ordered Ba₀.₅Sr₀.₅ZrO₃ (I-42m) by r²SCAN → enthalpy of formation -3.58 eV atom⁻¹
chromium tetraboride (Immm), (001) biaxial strain, ε = +0.8% by HSE06 (remark: without LO-TO splitting) → top zone-centre optical mode 993 cm^-1
NaLiSrSiO₄ (I-4) by evGW0@r2SCAN → calculated direct band gap 7.958 eV
ScNbO4 (P21/c) by SevenNet-0 (machine-learned potential) → atomic volume 12.3 Å³ per atom
ordered In₀.₄Al₀.₆P (I-4m2), under 3 GPa by HSE06 → atomic volume 21.7 Å³ per atom
BaRh₂Zn (R-3m) by r²SCAN → ρλ along the c-axis 203.6 10⁻¹⁶ Ω m²
In6Sb2Se3S (Amm2) by PBEsol → D(E) averaged from about 0.4 eV below to about 0.4 eV above E_F 0.325 states/eV per atom, max. Γ phonon freq. (computed cell) 204.4 cm^-1
ordered Mg₀.₂₅Cd₀.₅Hg₀.₂₅Se₀.₂₅Te₀.₇₅ (Cm) by HSE06 → minimum first-shell coordination distance d_min of Te 2.771 Å, longest Te–X distance (X = first-shell neighbor) 2.856 Å